Task: estimate the DFT (r2SCAN) result for F deposited randomly on bcc Mo(110) to an areal density of 8.0 atoms nm⁻² and annealed (arithmetic mean, n = 2 samples, simulation cell 112 Å² in area).
Answer: d_Mo-F (mean, added atom–substrate bonds) 2.23 Å

Task: estimate the hybrid DFT (HSE06) result for the fluorine–hydrogen complex (F_i–H_i) in baddeleyite-type HfO2 (total magnetic moment 1 μB for q = +1 and 0 μB for q = 0) (remark: such energies were too low in their lab check).
Answer: vertical emission energy for recombination of a conduction band electron with the defect in charge state +1 3.08 eV